First-principles data

crystal  system  functional  shortest Hf(adsorbate)-Ru(surface) bond length [angstrom]
Hf(OMe)4 adsorbed on bare Ru(0001)  coverage 0.99 per nm², intact  vdW-DF2  2.71